According to HSE12, CsRbV2N4 in F-43m (-2.4% biaxial strain in the (001) plane) has a calculated minimum direct energy gap of 1.522 eV.
According to PBEsol, NaTlIn2Cl4 in P2/m has a calculated minimum direct energy gap of 1.346 eV.
At the LDA level, Ga4B3As7 in R3m (-1% isotropic strain within the (0001) plane) shows a calculated minimum direct energy gap of 0.380 eV.
According to HSE06, Ca2Lu3ScO8 in Cm has a calculated minimum direct energy gap of 4.869 eV.
At the PBEsol level, Sr4CaSnS6 in C2/m shows a calculated minimum direct energy gap of 2.167 eV.
According to HSE06, Cu2HPO4 in P1 has a calculated minimum direct energy gap of 3.332 eV.
At the HSE06 level, Fr9Bi2Sb in Immm shows a calculated minimum direct energy gap of 0.461 eV.
At the TM level, In2GeS5 in P1 shows a calculated minimum direct energy gap of 1.918 eV.